Simulation summary

r²SCAN gives an additional O atom in a-Ni$_{50}$Ta$_{50}$ (model-averaged, top saddle of the lowest-energy percolating diffusion path) (remark: a learned potential made the glass) a distance from O to the nearest host atom of 1.90 angstrom and a coordination number of O of 4.